Computed values

crystal	symmetry	case	functional	remark	result
Pb6SSe2Te3	C2/m	-	DFT-LDA	doubtful	average electron effective mass 0.11 mₑ
TaW2	Fmmm	biaxially strained by +1.5% in the (001) plane	r2SCAN meta-GGA	without LO-TO splitting	highest-frequency Γ mode without LO–TO splitting 194 cm⁻¹
Zr4Cu4HgGe	Cmmm	-	GGA-PBE	-	D(E) averaged from about 0.2 eV below to about 0.2 eV above EF 0.771 states/eV per atom
MgScGe2	Amm2	biaxially strained by -0.8% in the (001) plane	GGA-PBEsol	-	a 3.716 angstrom; cell length b 4.008 angstrom; lattice parameter c 10.01 angstrom; density ρ 4.777 g/cc; avg. NN distance rNN 2.660 angstrom; smallest first-neighbour distance of scandium 2.766 angstrom
CoAuAgPb	R-3m	pressurized to 5 GPa	GGA-PBEsol	-	magnetic moment per atom 0.33 Bohr magnetons per atom
W2MoSi6	C222	-1.6% biaxial strain in the (100) plane	PET-MAD-S 1.6 (machine-learned potential)	-	volume per atom 12.9 Å3/atom
epsilon-Fe	-	biaxially strained by +0.5% in the (0001) plane	PET-MAD-S 1.6 (machine-learned potential)	without LO-TO splitting	highest-frequency Γ mode without LO–TO splitting 302 cm⁻¹
Ni2In-type Rb2S	-	-	B3PW91	-	calculated Eg^dir 3.525 eV
GaTaSe4	P2/m	-	PBE+D3(BJ)	-	a 5.857 angstrom; cell length b 3.531 angstrom; lattice parameter c 6.506 angstrom; density ρ 6.995 g/cc; avg. NN distance rNN 2.557 angstrom; angle β between the conventional lattice vectors a and c 91.67 °
LaYCr2O6	R3	pressurized to 7.5 GPa	PBE0	-	calculated Eg^dir 5.276 eV; maximum local spin moment 2.807 μB
Hf2S2SeTe	P3m1	-	PBE+D3(BJ)	-	D(E) averaged from about 0.2 eV below to about 0.2 eV above EF 0.341 states/eV per atom
GaAl6P7	R3m	-	DFT-LDA	-	hole effective mass (harmonic mean over directions) 0.342 mₑ